Computed values

Formula; Space group; Case; Method; Result
MnPtPdNi; Pmmm; -; RPBE; "DOS within ~0.2 eV of EF 0.866 states/eV per atom; mean carrier speed at the Fermi energy 3.366 10⁵ m/s; spin polarization P close to the Fermi level 2.59 %; maximum local spin moment 3.485 μ_B"
PdAu₇; Cmmm; -3% uniaxial strain parallel to [100]; WC; "DOS within ~0.2 eV of EF 0.319 states/eV per atom; σ_uniaxial (tensile > 0) -2.087 GPa"
TaS2; -; sheet; rev-vdW-DF2; "DOS within ~0.2 eV of EF 0.760 states/eV per atom; average in-plane Young's modulus Y2D 105.5 N/m"
Ti2GaC MAX phase; P63/mmc; +1.8% shear strain between [0001] and [11-20]; PBEsol; "DOS within ~0.2 eV of EF 0.332 states/eV per atom; E_strained − E_unstrained 1.529 meV per atom; shearing stress 2.046 GPa"
CaMnFeBi₂; I4̄m2; -; PBE; "DOS within ~0.2 eV of EF 0.756 states/eV per atom; spin polarization P close to the Fermi level 18.87 %; maximum local spin moment 2.806 μ_B"
TaWMoS₆; P3m1; (0001)-plane biaxial strain: +1.5%, cell clamped out of plane; rVV10; "DOS within ~0.2 eV of EF 0.289 states/eV per atom; E_strained − E_unstrained 6.971 meV per atom; mean in-plane normal stress in the tension-positive convention 3.780 GPa"
Co₂NiSn₂S₂; C2/m; +1% uniaxial strain parallel to [001]; PBEsol; "DOS within ~0.2 eV of EF 0.763 states/eV per atom; E_strained − E_unstrained 0.676 meV per atom; σ_uniaxial (tensile > 0) 1.426 GPa"
AgNi; P4/mmm; +2.4% uniaxial strain parallel to [001]; LDA (VWN); "DOS within ~0.2 eV of EF 1.486 states/eV per atom; mean carrier speed at the Fermi energy 2.522 10⁵ m/s; spin polarization P close to the Fermi level -45.86 %; maximum local spin moment 0.238 μ_B"